First-principles data

When an H atom (neighbours Ga at 1.65 Å (which has 3 O), In at 1.97 Å (4 O); nearest O at 2.59 and 2.74 Å) at an O vacancy holding one H (charge +1; as H on metal; the missing O was bonded to 2 In and 1 Ga; nearest metals Ga at 1.7 Å, In at 2.0 Å, In at 2.4 Å, Ga at 3.3 Å and Zn at 3.8 Å) in a-InGaZnO4 at a low density of 4.75 g/cm³ is calculated with HSE06 on r2SCAN geometries (remark: such values missed their lab check, which had only other elements; a learned potential made the glass), the ²H QCC (C_Q) is 0.084 MHz and the quadrupole asymmetry parameter η is 0.03.